Computed values

r2SCAN meta-GGA predicts that Mo2N/GaP (110) has an interface energy per unit area of 1.44 J m-2.